Computed values

r²SCAN predicts that cupric fluoride (CuF2) (space group #61) has a mean altermagnetic spin-splitting energy ⟨ΔE⟩ of 0.029 eV and an energy of the lowest non-altermagnetic order relative to the lowest altermagnetic order of 1.1 meV per magnetic atom.